DFT results

When ordered MgZnSn₀.₅Si₀.₅O₄ (space group Imm2) is calculated with AM05, the ΔE_mix vs. Imma MgZnSnO₄ and Imma MgZnSiO₄ is 31.71 meV/atom.